Computed values

When the (110) surface of CoCr2Se4 (C2/m) (6.8 Å film) is calculated with r2SCAN, the surface energy γ is 0.7 J/m^2.
We ran LDA on a (010)-oriented surface of Mg2C3 (magnesium carbide) (C2/m, no. 12) (7.0 Å film) (remark: doubtful: it includes the strain energy of another functional's geometry) and found that its surface energy γ is 0.9 J/m^2.
When the (11-20) surface of SrAuP (P-6m2) (6.4 Å film) is calculated with HSE06 (remark: doubtful: it includes the strain energy of another functional's geometry), the surface energy γ is 0.8 J/m^2.
We ran r2SCAN on a (101)-oriented surface of Nb4VRu intermetallic (P4/mmm, no. 123) (9.0 Å film) and found that its surface energy γ is 2.7 J/m^2.